Simulation summary

Q: What does HSE06 on r2SCAN geometries give for ZnTe (space group F-43m) doped with Na to 1.1×10²¹ cm⁻³ (6.25% substitution of Zn) (neutral dopant repeated periodically, cell clamped at the dopant-free r2SCAN+rVV10 lattice, SO coupling ignored) (remark: not checked against measurements)?
A: The position of the L conduction-band minimum relative to Ec before doping is 0.398 eV and the change with doping in the height of the L valley above the conduction band edge is -0.015 eV.

Q: What does r²SCAN give for GaAs (space group F-43m) doped with Pb to 1.4×10²¹ cm⁻³ (6.25% substitution of Ga) (non-SOC calculation, ordered array of neutral impurities, host at its undoped r2SCAN lattice constants) (remark: not checked against measurements; its carriers are neither clearly free nor bound)?
A: The position of the L conduction-band minimum relative to Ec before doping is 0.411 eV.